Simulation summary

vdW-DF3-opt2 predicts that Ta2SrO6 in No. 62 has a formation energy of -3.2 eV per atom.
r²SCAN+D3 predicts that EuLi2GeS4 in No. 121 (remark: in its own antiferromagnetic order) has a magnetic moment of 0.0 μB per atom.